DFT results

SevenNet-l3i5 (machine-learned potential) predicts that a neutral O vacancy (next to 1 Hf and 3 Mg) in Mg4HfTiO8 in C2/m (28-atom cell, from the pure elements) has a formation energy of 7.08 eV.
LAK predicts that neutral V(Zr) in N3Ti2Zr in P-3m1 (24-atom cell, from the pure elements) (remark: doubtful: it includes the strain energy of another functional's geometry) has a formation energy of 1.29 eV.
PET-OMat-S (machine-learned potential) predicts that neutral Au(Al) in L21 AlAu2Mn (32-atom cell, from the pure elements) has a formation energy of 0.72 eV.
SevenNet-0 (machine-learned potential) gives neutral V(Y) in alpha-yttrium (36-atom cell, from the pure elements) a formation energy of 0.75 eV.
PBE gives neutral Sn(Se) (site 4 of 4) in Pb4Se4SnTe in Cm (30-atom cell, from the pure elements) (remark: doubtful: it includes the strain energy of another functional's geometry) a formation energy of 2.28 eV.
PET-OMAD-S (machine-learned potential) gives neutral V(Ge) in CGeSn2 in R3m (28-atom cell, from the pure elements) a formation energy of -0.37 eV.
r2SCAN gives neutral H(i) in CsCl-type ruthenium monosilicide (32-atom cell, Si-rich) (remark: doubtful: it includes the strain energy of another functional's geometry) a formation energy of 1.84 eV.
MACE-MPA-0 (machine-learned potential) predicts that neutral V(Ta) (site 2 of 2) in LaO8Ta2Y in C2 (24-atom cell, from the pure elements) has a formation energy of 12.61 eV.
SevenNet-l3i5 (machine-learned potential) gives neutral C(i) in copper in Fm-3m (27-atom cell, from the pure elements) a formation energy of 2.75 eV.
PET-OMat-S (machine-learned potential) gives a neutral Sn-on-Ti antisite (site 2 of 3) in Ti5SnN6 in C2/m (24-atom cell, from the pure elements) a formation energy of 6.52 eV.
r2SCAN predicts that a neutral Mg vacancy (site 1 of 2) in CaMg3H8 in Immm (24-atom cell, from the pure elements) has a formation energy of 5.20 eV.
PBE gives neutral V(Sc) (site 2 of 2) in ordered Sc0.8Al0.2N in R-3m (40-atom cell, from the pure elements) a formation energy of 9.29 eV.
PET-OMat-S (machine-learned potential) predicts that neutral V(N) (site 3 of 6) in GaIn2N3 in P3m1 (36-atom cell, from the pure elements) has a formation energy of 1.89 eV.
PBE predicts that neutral V(As) in SC16 aluminum arsenide (32-atom cell, Al-rich) (remark: doubtful: it includes the strain energy of another functional's geometry) has a formation energy of 2.03 eV.
PBE predicts that neutral V(Zn) in AlInO4Zn in R3m (49-atom cell, from the pure elements) has a formation energy of 5.85 eV.
PBE gives neutral V(Al) in ordered In0.5Al0.5N in R3m (28-atom cell, from the pure elements) a formation energy of 8.10 eV.
PBEsol gives neutral H(i) in selenium in P3121 (27-atom cell, from the pure elements) a formation energy of 0.98 eV.
SevenNet-0 (machine-learned potential) gives a neutral Al vacancy in InAlP2 in P-4m2 (32-atom cell, from the pure elements) a formation energy of 3.20 eV.
PBE gives a neutral Al vacancy (site 1 of 3) in GaAl3O6 in R3 (40-atom cell, from the pure elements) (remark: doubtful: it includes the strain energy of another functional's geometry) a formation energy of 11.69 eV.
MACE-MPA-0 (machine-learned potential) gives neutral V(Na) in Cl3Cs2Na in P-3m1 (24-atom cell, from the pure elements) a formation energy of 3.13 eV.
PBEsol predicts that a neutral C vacancy in Ta3CN2 in R32 (24-atom cell, from the pure elements) has a formation energy of 2.13 eV.
LDA gives neutral F(i) in N7Sc4Y3 in C2/m (42-atom cell, from the pure elements) (remark: doubtful: it includes the strain energy of another functional's geometry) a formation energy of -1.61 eV.
SevenNet-0+D3(BJ) (machine-learned potential) predicts that a neutral Mo vacancy (next to 6 S) in MoSSe in P-6m2 (24-atom cell, from the pure elements) has a formation energy of 5.42 eV.
PET-OMAD-S (machine-learned potential) gives a neutral Ge-on-Si antisite (next to 1 Ge and 3 Si) in SiGe in R3m (under +2.4% of biaxial strain in the (0001) plane ({111} on the underlying cubic axes), 32-atom cell, Si-rich) a formation energy of -0.11 eV.